Calculated properties

A neutral Ga vacancy (V$_\text{Ga}$) (site 1 of 3) in intermetallic Sr$_3$Ag$_2$Ga$_7$ [C2/m] (36-atom cell, from the pure elements) was studied in AM05 (remark: doubtful: it includes the strain energy of another functional's geometry), where its defect formation energy equals 1.46 eV.
A neutral O vacancy (V$_\text{O}$) (site 8 of 8) in O$_8$Se$_2$SrU [P$\bar{1}$] (24-atom cell, from the pure elements) was studied in r2SCAN, where its defect formation energy equals 2.69 eV.
Within r2SCAN+rVV10, a neutral Ni vacancy (site 3 of 3) in Y4Ni3Bi8 [P-4m2] (30-atom cell, from the pure elements) is found to have a defect formation energy of 0.44 eV.
Neutral antisite vanadium on the Rh sublattice in intermetallic V$_2$RhPt [Cmmm] (32-atom cell, from the pure elements) was studied in HSE06 (remark: doubtful: it includes the strain energy of another functional's geometry), where its defect formation energy equals 1.36 eV.
Within PBEsol, a neutral Ta vacancy (next to 4 Ru and 10 Ta) in Ta2Ru [Cmcm] (36-atom cell, Ru-rich) is found to have a defect formation energy of 2.25 eV.
Within BLYP, a neutral Ti vacancy (V$_\text{Ti}$) in barium strontium titanium selenide BaSrTiSe$_4$ [P2$_1$/m] (28-atom cell, from the pure elements) (remark: doubtful: it includes the strain energy of another functional's geometry) is found to have a defect formation energy of 5.44 eV.
Within PBEsol, a neutral Hf self-interstitial (Hf$_\text{i}$) in hafnium chromium aluminum germanide Hf$_3$CrAl$_3$Ge$_2$ [P31m] (27-atom cell, from the pure elements) is found to have a defect formation energy of 3.81 eV.
Within HSE06, a neutral Ti vacancy (V$_\text{Ti}$) (15-fold site) in intermetallic Ti$_5$Pt$_3$ [P6$_3$/mcm] (32-atom cell, Ti-rich) (remark: doubtful: it includes the strain energy of another functional's geometry) is found to have a defect formation energy of 3.94 eV.